First-principles data

Compound	Space group	System	experimental value	Functional	Remark	E_vac − E_CBM [eV]
KScSe2	R-3m, rhombohedral	(11-20) facet, 5.9-Å-thick slab	-	LDA	-	3.40
CsOsNO3	Pnma, orthorhombic	(0 1 0) facet, 10.9-Å-thick slab	-	r²SCAN	-	3.99
Cu2GeSe2Te	Imm2, orthorhombic	(1 0 0) facet, 4.0-Å-thick slab	-	HSE06	doubtful: this k-mesh is coarse for a metal	4.00
InGa2P2Sb	Imm2, orthorhombic	(0 1 0) facet, 10.3-Å-thick slab	-	r²SCAN	-	4.16
Mg2SeTe	I-42d	(110) surface, 4.4 Å film	-	PBEsol	-	3.22
CsZnAs	C2/m, monoclinic	(0 1 0) facet, 4.2-Å-thick slab	-	r²SCAN+SOC	-	2.65
TiGeN2O	Cc, monoclinic	(0 1 0) facet, 6.0-Å-thick slab	-	PBEsol	-	3.44
Sr2Cu2ZnO2S2	I4/mmm	(100) surface, 4.0 Å film	-	r²SCAN+D3(BJ)-ATM	-	1.58
selenium (Se)	Pm-3m, cubic	(1 1 1) facet, 9.7-Å-thick slab	Se (amorphous): electron affinity 3.5 eV (photoemission threshold minus gap)	r²SCAN	-	6.12
manganese(II) bromide (MnBr2)	P6_3mc, hexagonal	sheet, 3-layer stack	-	EV93	-	3.80
LiRuO3	Pnma	(001) surface, 10.0 Å film	-	HISS	doubtful	5.71
strontium titanate (SrTiO3)	P2_1/m, monoclinic	(1 0 0) facet, 21.5-Å-thick slab	SrTiO3 (perovskite, Pm-3m): electron affinity 4.1 eV	r²SCAN	-	1.85
CaMnF6	C2/m, monoclinic	(0 1 0) facet, 14.3-Å-thick slab	-	HSE06	-	5.76
NbGaF6	Fm-3m, cubic	(0 0 1) facet, 13.4-Å-thick slab	-	HSE12	-	3.98
barium titanate (BaTiO3)	P2_1/m, monoclinic	(0 0 1) facet, 12.6-Å-thick slab	BaTiO3 (phase not stated): electron affinity 3.82 eV (conduction band minimum relative to vacuum)	vdW-DF	-	1.08
K3CrH6	Fm-3m, cubic	(1 1 0) facet, 5.9-Å-thick slab	-	BLYP	-	0.50
MgVI4	-	sheet	-	PBEsol	-	3.43
ZrS2Br2	P-1, triclinic	sheet, 2-layer stack	-	r²SCAN+D3(BJ)	-	4.58
wolframite-type magnesium molybdate	-	(0 0 1) facet, 4.9-Å-thick slab	-	r²SCAN+rVV10	-	3.89
Pb2OF2	P4_2/nmc, tetragonal	(1 0 0) facet, 8.2-Å-thick slab	-	r²SCAN+rVV10	-	2.68
Ga4AlP3As2	R3m, rhombohedral	(11-20) facet, 7.8-Å-thick slab	-	TM	-	4.15
ilmenite-type zinc metastannate	R-3, rhombohedral	(10-11) facet, 13.1-Å-thick slab	-	PBEsol	-	5.52
HfZrSSe3	Cm, monoclinic	sheet, 3-layer stack	-	r²SCAN+D3(BJ)	doubtful	5.26
GaAl4P4As	Cm	(010) surface, 5.8 Å film	-	r²SCAN	-	5.02
KRuO3	P21/c	(010) surface, 8.2 Å film	-	PBEsol	-	4.07
InGa4As5	I-4m2	(100) surface, 4.1 Å film	-	HSE06	-	3.52
TlAsTe2	R3m	(11-20) surface, 8.3 Å film	-	r²SCAN	-	3.80
In2GaAl2Sb5	I-4m2	(100) surface, 6.7 Å film	-	PBEsol+D3	-	4.53
KPbP	P6_3mc, hexagonal	(11-20) facet, 4.1-Å-thick slab	-	HSE06	-	1.87
ZnVO3	P-1, triclinic	(0 0 1) facet, 10.0-Å-thick slab	-	vdW-DF-C09	-	4.21
RbNaHg2Br6	R-3, rhombohedral	(11-20) facet, 10.7-Å-thick slab	-	vdW-DF2	doubtful: the cells may differ in a second way, such as a distortion that only some of them made, so their differences needn't come from the stated change	4.56
GaSe	-	Te substituting for Se (site 1 of 3) in a sheet, 1 in 18	-	HSEsol	-	3.40